Simulation summary

DFT (PBE) predicts that the Cu2MoTi (100) surface (No. 31) (8.8 Å film) has a surface energy γ of 1.6 J m⁻².

MACE-MPA-0 (machine-learned potential) predicts that the CuAl (11-20) surface (No. 166) (9.6 Å film) has a surface energy γ of 1.1 J m⁻².

DFT (PBE) gives the Ta6CN5 (010) surface (No. 38) (9.1 Å film) a surface energy γ of 3.2 J m⁻².

DFT (PBE) gives the (100) surface of Hg2ZnTe3 (Imm2) (9.1 Å film) a surface energy γ of 0.1 J m⁻².

DFT (PBE) gives the (110) surface of ZnSnSb2 (zinc tin antimonide) (No. 122) (8.8 Å film) (remark: doubtful: it includes the strain energy of another functional's geometry) a surface energy γ of 0.4 J m⁻².

MACE-MPA-0 (machine-learned potential) gives the (110) surface of InLiO (P4/mmm) (10.4 Å film) a surface energy γ of 0.6 J m⁻².

PET-OMat-S (machine-learned potential) predicts that the D03 trimanganese silicide (110) surface (7.9 Å film) has a surface energy γ of 2.3 J m⁻².

DFT (PBE) gives the (0001) surface of MoRu3 (P63/mmc) (6.4 Å film) a surface energy γ of 2.5 J m⁻².

DFT (PBEsol) predicts that the (001) surface of IrO2 (P42/mnm) (6.3 Å film) has a surface energy γ of 2.6 J m⁻².

PW91 gives the Cu3BrI2 (100) surface (No. 44) (4.2 Å film) (remark: doubtful: it includes the strain energy of another functional's geometry) a surface energy γ of 0.1 J m⁻².

DFT-LDA gives the AuAg3S2 (0001) surface (No. 155) (11.0 Å film) a surface energy γ of 0.9 J m⁻².

DFT (r2SCAN) predicts that the (0001) surface of LiZn3 (P63/mmc) (8.6 Å film) has a surface energy γ of 0.9 J m⁻².